We ran DD-RSH-CAM on a neutral vacant Se site in BaYAgS2Se (space group Cmcm) (36-atom host supercell) and found that its calculated widest DOS gap near the Fermi level EF is 2.114 eV and its calculated electronic gap between occupied and empty levels is 2.114 eV.
When a neutral vacant Bi site (site 1 of 4) in intermetallic CaLa2Bi9 (space group P4/mmm) (pure-element reservoirs, 24-atom supercell) is calculated with r2SCAN+rVV10, the formation energy is 0.38 eV.
We ran HSE06 on Cd substituting for Cu in SrCu2O2 (strontium copper oxide) (space group I41/amd) (12.5% Cd doping) (remark: doubtful: the cells may differ in a second way, such as a distortion that only some of them made, so their differences needn't come from the stated change) and found that its calculated widest DOS gap near the Fermi level EF is 1.670 eV. Experiment gives SrCu2O2 (I41/amd) a band gap of 3.2 eV (p-type).
We ran r2SCAN on the (100) surface plane of TaMoO4 (tantalum molybdenum oxide) (space group I41md) (thickness t = 6.9 Å) and found that its mean nearest-neighbour (NN) spacing is 1.919 Å, its distance between the top and bottom atomic planes of the slab is 6.884 Å and its minimum interatomic distance is 1.837 Å.